crystal & case & theory & remark & result \\
\hline
Sn_6 on ML 1T-PtSe2 & lowest form found, unreacted with the surface & HSE06+D3(BJ)//r2SCAN+rVV10 & the same calculation in r2SCAN+rVV10 missed its lab check & binding energy per atom against isolated adatoms (positive if bound) 1.23 eV; binding energy per atom against free atoms (positive if bound) 2.90 eV; energy to split into adsorbed clusters of 4 and 2 atoms 1.77 eV \\
Ru_5 on low-temperature (α) cristobalite SiO2(101), 4.9 Cl·nm⁻² & lowest form found, unreacted with the surface & GGA-PBEsol & the same calculation in r2SCAN+rVV10 missed its lab check; may include a change of the surface itself; rests on an intact structure that is metastable against reacting with the surface; the heaped form may be barely stable, or a saddle & binding energy per atom against isolated adatoms (positive if bound) 2.79 eV; energy to detach one atom as an isolated adatom 4.46 eV \\
Mn_6 cluster supported on a WS2 monolayer & lowest form found, unreacted with the surface & rev-vdW-DF2 & the same calculation in r2SCAN+rVV10 missed its lab check & binding energy per atom against isolated adatoms (positive if bound) 1.26 eV \\
Sn_n (n = 3) on O-precovered Mo(110) (½ ML O in threefold hollows, 2×1 periodicity) & lowest form found, unreacted with the surface & GGA-PBEsol & the same calculation in r2SCAN+rVV10 missed its lab check & binding energy per atom against isolated adatoms (positive if bound) 0.00 eV; energy to detach one atom as an isolated adatom -0.04 eV \\
a 2-atom W cluster on Si(100)-(2×1), with one OH and one H on each dimer, and every OH on the same side of the row & lowest form found, including any reaction with the surface & r2SCAN+rVV10 & this method missed its lab check; may include a change of the surface itself; an atom lies within the surface; the lowest form lies wholly beneath the top layer; it reacts with the surface, and a lower structure may well be missing & binding energy per atom against isolated adatoms (positive if bound) 0.25 eV \\
Pt_6 cluster supported on a MoTe2 monolayer & lowest form found, unreacted with the surface & HSE06+D3(BJ)//r2SCAN+rVV10 & the same calculation in r2SCAN+rVV10 missed its lab check; rests on an intact structure that is metastable against reacting with the surface; the program warned about an electronic state & binding energy per atom against isolated adatoms (positive if bound) 0.34 eV; binding energy per atom against free atoms (positive if bound) 3.97 eV; energy to split into adsorbed clusters of 4 and 2 atoms 0.47 eV \\
Ti_6 on clean GaN(10-10) & lowest form found, unreacted with the surface & HSE06+D3(BJ)//r2SCAN+rVV10 & the same calculation in r2SCAN+rVV10 missed its lab check; the intact adatom is only metastable; a larger cell may hold a lower, longer shape; rests on an intact structure that is metastable against reacting with the surface & binding energy per atom against isolated adatoms (positive if bound) 0.09 eV \\
Co_3 on clean RuAl(110) & lowest form found, unreacted with the surface & RPBE & the same calculation in r2SCAN+rVV10 missed its lab check & binding energy per atom against isolated adatoms (positive if bound) 0.14 eV; energy to detach one atom as an isolated adatom 0.37 eV; energy per atom relative to the bulk metal 0.76 eV; binding energy per atom against free atoms (positive if bound) 3.59 eV \\
Sb cluster with 5 atoms on Pt(111) & lowest form found, unreacted with the surface & RPBE & the same calculation in r2SCAN+rVV10 missed its lab check; a larger cell may hold a lower, longer shape & binding energy per atom against isolated adatoms (positive if bound) -0.47 eV; binding energy per atom against free atoms (positive if bound) 3.72 eV \\
4-atom Nb nanocluster on β-Si3N4(10-10) whose surface holds 4.5 NH2 and 4.5 NH per nm² & lowest form found, unreacted with the surface & rev-vdW-DF2 & the same calculation in r2SCAN+rVV10 missed its lab check; rests on an intact structure that is metastable against reacting with the surface & binding energy per atom against isolated adatoms (positive if bound) 2.69 eV; energy per atom relative to the bulk metal 2.83 eV; energy to split into adsorbed clusters of 2 and 2 atoms 3.49 eV \\
Nb_2/θ-TaN(0001)-Ta (clean surface, Ta-terminated) & lowest form found, unreacted with the surface & RPBE & the same calculation in r2SCAN+rVV10 missed its lab check & binding energy per atom against isolated adatoms (positive if bound) 0.43 eV; energy to detach one atom as an isolated adatom 0.86 eV; energy per atom relative to the bulk metal 0.35 eV; binding energy per atom against free atoms (positive if bound) 6.03 eV \\